{"formula": "YScMn2CSi2", "sg": "Cm", "case": "(010) surface, 3.7 Å film", "xc": "optB88-vdW", "work function [eV]": 3.7}
{"formula": "CaAg2In", "case": "thin film exposing the (10-10) face, ~8 Å thick, indexed on the ordered crystal's axes, outermost Ag replaced by Zn", "xc": "r2SCAN", "work function [eV]": 3.3}
{"formula": "ZrNiCuSi2(100) surface", "sg": "I-4m2, No. 119", "case": "7.4 Å thick film", "xc": "PBEsol", "work function [eV]": 4.5}
{"formula": "Mg7In2Ga2", "sg": "C2/m", "case": "(100) surface, 6.8 Å film", "xc": "r2SCAN", "work function [eV]": 3.9}
{"formula": "Nb2Co3Ag(010) surface", "sg": "Ama2, No. 40", "case": "8.3 Å thick film", "xc": "PBEsol", "work function [eV]": 4.1}
{"formula": "LaInAl(11-20) surface", "sg": "P-6m2, No. 187", "case": "9.5 Å thick film", "xc": "AM05", "work function [eV]": 3.5}
{"formula": "Pd8AuZn2", "sg": "C2/m", "case": "(001) surface, 11.8 Å film", "xc": "r2SCAN+SOC", "work function [eV]": 4.7}
{"formula": "RhPd", "case": "thin film exposing the (11-20) face, approximately 10 Å thick, with Au on the outermost Pd sites", "xc": "N12", "work function [eV]": 4.7}